Simulation summary

1. tetragonal Co₂PtTi (space group P4/mmm, #123): BEEF-vdW volume per atom 13.1 A^3/atom
2. orthorhombic Br₂Cl₂Li₂Mn (space group Pmm2, #25), 2:2 superlattice: r²SCAN incompressibility 24 GPa
3. trigonal BaH₂Mg₂P₂Sr (space group P3m1, #156), 1:1 superlattice: HSE06 volume per atom 20.0 A^3/atom
4. orthorhombic HfNZnZr (space group Amm2, #38), 1:1 superlattice: PBEsol average DOS within approximately ±0.4 eV of the Fermi level 0.429 states/eV per atom
5. trigonal CNbTi (space group P3m1, #156), 1:1 superlattice: MACE-MPA-0 (machine-learned potential) G_Hill 67.35 GPa, VRH-averaged elastic modulus E 179.5 GPa, frequency of the highest optical mode at Γ in the computed cell 552.7 1/cm, ν_VRH 0.333, longitudinal acoustic velocity (polycrystalline average) 6.574 km s⁻¹, isotropic aggregate V_S 3.292 km s⁻¹
6. tetragonal MoPt₂ (space group I4/mmm, #139): HSE06 average DOS within approximately ±0.4 eV of the Fermi level 0.508 states/eV per atom, G_Hill 129.0 GPa, VRH-averaged elastic modulus E 336.3 GPa, C11 541.1 GPa, C12 109.8 GPa, C13 206.9 GPa
7. hexagonal PbPt₂Y (space group P6₃/mmc, #194): PBEsol ΔH_f -0.78 eV atom⁻¹
8. Ca2MoWO8 (space group I-4), 1 + 1 superlattice: r²SCAN ΔH_f -2.83 eV atom⁻¹